Computed values

We ran B2GP-PLYP-D3(BJ)//ωB97X-D3(BJ) on the gas-phase dissociative ionization e⁻ + Pt(vtms)(CO)2 → Pt(CO)2 + SiMe3(vinyl)⁺ + 2 e⁻ (vtms: vinyltrimethylsilane) (remark: not checked against measurements) and found that its thermochemical threshold E_th(0 K) is 10.55 eV. When W on Hf's site next to a vacancy of O in monoclinic HfO2 in P21/c (on the O site with 4 Hf neighbours at a mean 2.20 Å, net spin 2 μB at charge 0 and 3 μB at charge -1, in a metastable form at charge -1) is calculated with DD-r²SCAN + one-dimensional multiphonon theory with HSE06 coupling (remark: from an extrapolated curve; such values missed their lab check badly, and real capture can be far faster), the direct multiphonon electron capture cross-section at 300 K, charge state 0 is 2.4e-14 cm².